{"formula": "AlIn₃Sb₃N", "sg": "R3m, rhombohedral", "xc": "MACE-MPA-0 (machine-learned potential)", "arithmetic mean of the Voigt and Reuss shear moduli [GPa]": 16.08, "Young's modulus (Voigt–Reuss–Hill average) [GPa]": 43.69, "Γ-point frequency of the computational cell's topmost phonon branch [cm-1]": 550.4, "excess enthalpy over a mechanical mixture of P4̄3m In₄Sb₃N and P4̄3m Al₄Sb₃N [meV atom⁻¹]": -15.26, "ν_VRH": 0.358, "aggregate compressional wave velocity VP [km/s]": 3.618}
{"formula": "Sr₅CaSnGeO₂", "sg": "Amm2, orthorhombic", "xc": "SevenNet-0 (machine-learned potential)", "arithmetic mean of the Voigt and Reuss shear moduli [GPa]": 22.48, "Young's modulus (Voigt–Reuss–Hill average) [GPa]": 57.62, "Γ-point frequency of the computational cell's topmost phonon branch [cm-1]": 300.1, "excess enthalpy over a mechanical mixture of P4/mmm Sr₆SnGeO₂ and P4/mmm Ca₆SnGeO₂ [meV atom⁻¹]": 1.112, "ν_VRH": 0.281, "aggregate compressional wave velocity VP [km/s]": 4.083}
{"formula": "ZnAlInSe₄", "sg": "I4̄, tetragonal", "xc": "PET-OMat-S+D3(BJ) (machine-learned potential)", "arithmetic mean of the Voigt and Reuss shear moduli [GPa]": 22.17, "Young's modulus (Voigt–Reuss–Hill average) [GPa]": 56.01, "single-crystal elastic constant C11 [GPa]": 58.69, "single-crystal elastic constant C12 [GPa]": 36.14, "single-crystal elastic constant C13 [GPa]": 28.35, "single-crystal elastic constant C33 [GPa]": 53.38}
{"formula": "HfTi₂Nb₃C₆", "sg": "C2/m, monoclinic", "xc": "MACE-MPA-0 (machine-learned potential)", "arithmetic mean of the Voigt and Reuss shear moduli [GPa]": 190.0, "Young's modulus (Voigt–Reuss–Hill average) [GPa]": 468.0, "Γ-point frequency of the computational cell's topmost phonon branch [cm-1]": 714.4}